According to rev-vdW-DF2, Ga1 In1 Sb2 Se2 Te4 (space group Pm) (remark: doubtful: the cell and its end members may not have kept one structure) has an E_mix (ref. InSbSeTe2 and GaSbSeTe2, both R3m) of 14.35 meV/atom.
At the rev-vdW-DF2 level, Ga1 In3 Sb4 Se4 Te8 (space group Pm) (remark: doubtful: the cell and its end members may not have kept one structure) shows an E_mix (ref. InSbSeTe2 and GaSbSeTe2, both R3m) of 7.119 meV/atom.